- orthorhombic PdSi, (001) plane strained biaxially by -3%: HSE06 minimum optical phonon frequency ω_min at the Γ point (imaginary modes negative) 101.9 cm⁻¹